[r²SCAN+rVV10] GaGeSe (P6₃mc): formation energy = -0.4 eV/atom
[r²SCAN, of the electrons alone] AlBr₄Li (Cmcm): refraction index = 1.732, optical anisotropy Δn = 0.027
[r²SCAN] Hf₂MgMnN₄ (I4̄m2): magnetic moment per atom = 0.6 Bohr magnetons per atom
[PBEsol, static, by perturbation theory] Mg₂N₄WZn (Pmn2₁): zero-frequency second-order non-linear optical coefficient d of the powder = 5.48 pm/V, maximum static SHG coefficient for parallel polarizations = 6.34 pm/V
[r²SCAN+rVV10] GeMgO₄Pb (Pnma): magnetic moment per atom = 0.0 Bohr magnetons per atom
[r²SCAN+rVV10] Rb2MgGeBr6 (P-3m1): magnetic moment per atom = 0.0 Bohr magnetons per atom
[r²SCAN] AgLi₂Sn (F4̄3m): formation energy = -0.4 eV/atom
[r²SCAN] LiO₄Rb₂V (Cmc2₁): ω_max(Γ) without LO-TO splitting = 888 cm-1, position of the strongest Raman peak = 857 cm-1, absolute Raman efficiency of the dominant line at wavenumbers greater than 50 cm⁻¹ = 75.5 10⁻⁹ per cm and steradian, total Raman scattering efficiency above 50 cm⁻¹ (excluding LO modes) = 247.1 10⁻⁹ per cm and steradian, contribution of the strongest Raman mode to the total peak area above 50 cm⁻¹ (without longitudinal optical modes) = 31 %
[r²SCAN+rVV10] CaNZn (P4/nmm): formation energy = -0.6 eV/atom
[r²SCAN] CaGa₂Si₂Y (P6̄m2): formation energy = -0.6 eV/atom
[GGA-PBEsol] K2TlGaTe4 (I-42m): cell volume per atom = 32 Å³ per atom
[rev-vdW-DF2] Li4H3 (R-3m): theoretical density = 0.76 g/cc, decomposition energy (negative if stable) = 26 meV per atom, total DOS at the Fermi energy = 0.08 per eV per atom